formula, case, functional, remark, result
"dried amorphous SiO2, with strained, exposed Si and 1.4 free OH per nm²", "C atom (bonded to 2 H, N and C; one of 4 alike) of intact adsorbed SiH2(NEt2)2, coverage 0.69 per nm²", PBEsol ΔSCF on r²SCAN+rVV10 geometries, "not checked against measurements; one small patch, and a learned potential made the glass; the surface is metastable, as it has a lower form; at best metastable, as a reacted form is lower", "ΔEB(C 1s) relative to gas-phase bis(diethylamino)silane (C bonded to 2 H, N and C) 0.86 eV"
bare monoclinic HfO2(001), "C atom (bonded to H, 2 C and Ru, and to Hf of the surface; one of 2 alike) of intact adsorbed Ru(EtCp)2, coverage 0.95 per nm²", r²SCAN ΔSCF on r²SCAN+rVV10 geometries, "not checked against measurements; the surface is metastable, as it has a lower form; partly dissociated, with a bond stretched by over 18%; a bond of the surface opens", "core-level C 1s binding-energy shift (relative to C bonded to H, 2 C and Ru in gaseous Ru(EtCp)2, a mean over 2 such atoms) 0.14 eV; initial-state part of the C 1s shift (relative to C bonded to H, 2 C and Ru in gaseous Ru(EtCp)2, a mean over 2 such atoms) 1.31 eV; final-state (screening) part of the C 1s shift (relative to C bonded to H, 2 C and Ru in gaseous Ru(EtCp)2, a mean over 2 such atoms) -1.17 eV"